First-principles data

Within r2SCAN+rVV10, the etch step (*O)(*Si)(*SiH)SiF + HF(g) + H2O(g) → (*O)(*Si)SiF2 + *SiH2 + H2O(g) (HF breaking the Si-Si dimer bond, with H2O as the proton's relay; O inserted in one of its back bonds) on Si(100)-(2×1), with one H on each dimer atom (1.18 nm² cell) is found to have a length of the new Si-F bond in the product of 1.59 Å and a length of the new Si-H bond in the product of 1.48 Å.

Within r2SCAN+rVV10, the etch step (*O)4Si + HF(g) → (*O)3SiF + *OH (HF breaking the Si-O back bond) on bare α-quartz SiO2(0001), closed by siloxane bridges (1.44 nm² cell) is found to have a length of the new Si-F bond in the product of 1.62 Å and a length of the new O-H bond in the product of 0.96 Å.